Mg$_{2}$HfZn$_{6}$ (space group P6/mmm, No. 191); SevenNet-l3i5 (machine-learned potential); bulk elastic modulus 68 GPa
In$_{2}$Al$_{4}$Se$_{5}$S (space group Cm, No. 8); rVV10; bulk elastic modulus 27 GPa